Computed values

| formula | space group | case | functional | remark | result |
|---|---|---|---|---|---|
| rhombohedral GeTe | - | Alᵢ | HSE06 hybrid DFT | a charge may not be stable; a lower state may be missing; spin-orbit coupling matters here, and is left out; this method missed its lab check | (+1/+3) charge transition level above the VBM 0.14 eV; (+1/+3) charge transition level below the CBM 0.59 eV |
| the transition state of the gas-phase protolysis Rh(CH2CHCH2)(CO)2 + N2H4 → Rh(NH2NH)(CO)2 + CH3CHCH2 | - | singlet path | ωB97X-D3(BJ) | - | unsigned imaginary frequency νi 1100 cm⁻¹; net charge of the first reactant fragment from Hirshfeld population analysis 0.02 e |
| P21/c monoclinic phase of Hf₀.₅Zr₀.₅O₂ with Ca dopants at 3.12% of cation sites and charge-neutralizing O vacancies at 1.56% of sites | - | εxx = εyy = -1% referred to the polar phase's (111) plane, this phase's own lowest-energy orientation, one SQS realization, Zr₁₆Hf₁₅CaO₆₃ | HSE06 on r2SCAN+rVV10 geometries | not checked against measurements; the monoclinic phase is strongly distorted | calculated band gap Eg (counting any defect levels) 5.40 eV |
| InGaZnO₄ with an amorphous structure | - | O atom (bonded to 1 In and 2 Ga; 3.89 Å from the defect) at interstitial H (charge +1; as a hydroxyl; nearest metals Ga at 2.4 Å, Zn at 2.4 Å, Zn at 2.5 Å, Zn at 2.8 Å and Ga at 2.9 Å) | LAK on r2SCAN geometries | such values missed their lab check; a learned potential made the glass | oxygen-17 quadrupolar coupling C_Q -3.87 MHz |
| otherwise H-saturated Si(001)(2×1) containing rebonded SB steps | - | reaction SiH2I2(g) → SiH2I* + I* (dissociative adsorption) at two neighbouring rebonded atoms at a step's foot (bare Si and bare Si), A = 4.73 nm² per surface cell | RPBE//r2SCAN+rVV10 | r2SCAN+rVV10 missed its lab check on barriers | activation barrier relative to the adsorbed state 0.21 eV; apparent barrier referenced to separated reactants 0.16 eV; reverse activation barrier Ea(rev) 2.06 eV |
| dissociation of adsorbed SiH₂F₂ into adsorbed SiHF₂ and an adsorbed H atom on Si-terminated MnP-type RhSi(011) (axes b < a < c) | - | - | rev-vdW-DF2 | this method missed its lab check; the barrier may be too low, as DFT didn't follow the whole path | energy barrier for the surface reaction from the adsorbed initial state 0.01 eV; transition-state energy relative to the gas-phase reactant -0.53 eV |
| rhombohedral Al₅Mo | R-3c | V_Al, 18e sublattice of Al | RPBE + dilute-defect thermodynamics | not checked against measurements | effective E_f of the defect in stoichiometric material at low T 0.81 eV |
| (11-21) symmetric tilt grain boundary about the [1-100] axis in hcp Re | - | - | PBEsol + Landauer transport | the same calculation in r2SCAN missed its lab check | areal resistance 0.920 fΩ m²; mean electron reflection probability 52.2 %; Landauer conductance per unit area 0.5674 ×10¹⁵ S/m² |
| K adsorbed on free-standing monolayer 1T-PtSe₂ | - | - | HSE06 hybrid DFT | depends on the cell's size; not checked against measurements | binding energy of the free neutral atom to the sheet (positive if bound) 1.76 eV |
| bare Co(0001) | - | reaction Ru(EtCp)(NC4H4) → C11H12NRu* + H* (by C-H scission; Ru(EtCp)(NC4H4) = (ethylcyclopentadienyl)(pyrrolyl)ruthenium), 0.84 nm² cell | optB88-vdW//r2SCAN+rVV10 | r2SCAN+rVV10 missed its lab check on barriers; a higher saddle may lie on the way; crowded by its periodic images; the adsorbed molecule has a nearly broken bond | activation energy from the adsorbed state 1.33 eV |
| amorphous HfO2 with 6.7 OH per nm² | - | reaction O-H* + Hf(NMe2)4 → O-Hf(NMe2)3* + HNMe2 (Hf(NMe2)4 = tetrakis(dimethylamido)hafnium), 1.19 nm² cell | r2SCAN+rVV10 | one patch of a glass that a learned potential made | Bader partial charge on the reacting O atom in the transition-state structure -1.37 e; Bader partial charge on the reacting H atom in the transition-state structure 0.58 e; Bader partial charge on the reacting Hf atom in the transition-state structure 2.52 e; Bader partial charge on the reacting N atom in the transition-state structure -1.24 e |
| amorphous SiO2 with 4.1 OH per nm² | - | reaction O-H* + SiMe3(OEt) → O-SiMe3* + EtOH (first ligand exchange), 1.45 nm² cell | transition-state theory on RPBE//r2SCAN+rVV10 | r2SCAN+rVV10 missed its lab check on barriers; one patch of a glass that a learned potential made | log10 k_ads→TS (k in s⁻¹) at 100 °C -11.5 |
| gas-phase reaction BiH2(OH) → BiH2 + OH | - | - | a collision-limit estimate on PBE0-D3(BJ) | not checked against measurements | log10 of the upper-bound first-order rate constant (s⁻¹) in the high-pressure limit at 200 °C -12.7; log10 of the upper-bound first-order rate constant (s⁻¹) in the high-pressure limit at 300 °C -7.5; log10 of the upper-bound first-order rate constant (s⁻¹) in the high-pressure limit at 400 °C -3.8 |
| amorphous InGaZnO_x (In/Ga/Zn molar ratio 2/2/1) | - | Zn atom (bonded to 6 O at 2.02 to 2.31 Å), quenched structure 6, no defects | HSE06 on r2SCAN geometries | such values missed their lab check; a learned potential made the glass; the sign means little, as η is near 1 | ⁶⁷Zn quadrupolar coupling constant C_Q 15.7 MHz |
| manganese-doped tetragonal HfO₂ (space group P42/nmc) with Mn on 9.38% of its cation sites and compensating vacancies on 4.69% of its O sites | - | 0 GPa, Hf₂₉Mn₃O₆₁ quasirandom supercell, single configuration | r2SCAN+rVV10 | the tetragonal cell is distorted, and is tetragonal only on average | theoretical density 10.030 g/cm³; effective polar-mode frequency 274 cm⁻¹ |
| amorphous InGaZnO_x (In/Ga/Zn molar ratio 2/3/1) | - | O atom (of a hydroxyl; neighbours Ga at 2.00 Å (which has 4 O), In at 2.28 Å (5 O), Zn at 2.37 Å (5 O); H at 0.974 Å; 0.97 Å from the defect) at interstitial H (charge +1; as a hydroxyl; nearest metals Ga at 2.4 Å, Zn at 2.8 Å, In at 2.8 Å, In at 3.4 Å and In at 3.5 Å) | r2SCAN meta-GGA | such values missed their lab check; a learned potential made the glass; the sign means little, as η is near 1 | oxygen-17 quadrupolar coupling C_Q -5.91 MHz; ηQ 0.89 |
| 3C-SiC | F-43m | interstitial Al | HSE06 hybrid DFT | - | dNN(Al–C) at q = +3 1.89 Å; dNN(Al–C) at q = +2 1.89 Å; dNN(Al–C) at q = +1 1.89 Å |
| hexagonal TaSi₂ | P6₂22 | Cu_Si | RPBE on r2SCAN geometries | not checked against measurements | dissolution energy of Cu with elemental bulk Cu and Si as reference states 0.68 eV |
| gaseous triisopropylaluminium (Al(iPr)3) | - | Al atom (bonded to 3 C), single molecule in vacuum | PBEsol ΔSCF on r2SCAN+rVV10 geometries | its lab check passed, but lacked some of these elements | Al 2p3/2 CLS relative to Al coordinated to 3 Cl in an isolated AlCl₃ molecule -3.76 eV |
| t-Hf₀.₅Zr₀.₅O₂ (space group P42/nmc) with 6.25% Si on cation sites and 1.56% uncompensated V_O per O site | - | 0 GPa, Hf₁₅Zr₁₅Si₂O₆₃ quasirandom supercell, single configuration | HSE06 hybrid DFT | not checked against measurements; the tetragonal cell is distorted, and is tetragonal only on average | calculated band gap Eg (counting any defect levels) 2.16 eV |
| gas-phase reaction Y(dmap)3 + H2O → Y(OH)(dmap)2 + Hdmap | - | dmap: 1-dimethylamino-2-propoxo | transition-state theory on ωB97M-V//PBE0-D3(BJ) | not checked against measurements; the saddle lies below the separated products; the reactants first form a complex; the barrier from the reactants' complex may be much higher | log10(k_obs/s⁻¹) under pseudo-first-order conditions, 100 Pa co-reactant, 200 °C 5.0; log10(k_obs/s⁻¹) under pseudo-first-order conditions, 100 Pa co-reactant, 300 °C 5.9; log10(k_obs/s⁻¹) under pseudo-first-order conditions, 100 Pa co-reactant, 400 °C 6.0 |
| NdInO₃ in its perovskite form | - | SG Pnma, σij = 0, pseudocubic a ≤ b ≤ c | r2SCAN+rVV10 | this method missed its lab check | ω_soft (E ∥ a) 112 cm⁻¹; ω_soft (E ∥ b) 148 cm⁻¹; polar soft-mode frequency ωSM along c 148 cm⁻¹; soft-mode share of the a-axis lattice permittivity 0.28; ratio of the soft-mode dielectric strength to the ionic permittivity along b 0.20; soft-mode fraction of the ionic dielectric tensor component ε_ion,cc 0.20 |
| otherwise clean 2×1 surface of fully strained Si₀.₇₅Ge₀.₂₅(001) on Si, in-plane strain −1.0% | - | reaction H* + H* → H2(g) (recombinative desorption) at the two atoms of one dimer (Ge-H and Ge-H), A = 2.36 nm² per surface cell | transition-state theory on HSE06-D3(BJ)//r2SCAN+rVV10 | r2SCAN+rVV10 missed its lab check on barriers; a higher saddle may lie on the way; one random arrangement of the alloy; other bonds change too; the surface rearranged as it relaxed | base-10 logarithm of the barrier-crossing rate constant in s⁻¹ at 400 °C -0.8; base-10 logarithm of the barrier-crossing rate constant in s⁻¹ at 600 °C 2.5; base-10 logarithm of the barrier-crossing rate constant in s⁻¹ at 800 °C 4.6; base-10 logarithm of the barrier-crossing rate constant in s⁻¹ at 1000 °C 6.1 |
| LuAu2 | I4/mmm | r2SCAN structure | r2SCAN+SOC | - | a-axis ρ₀λ figure of merit in the constant-mean-free-path approximation 16.3 ×10⁻¹⁶ Ω m²; product of bulk resistivity and electron mean free path for current along c, with constant mean free path 15.0 ×10⁻¹⁶ Ω m²; ρ0λ from the directionally averaged conductivity in the constant-mean-free-path approximation 15.8 ×10⁻¹⁶ Ω m² |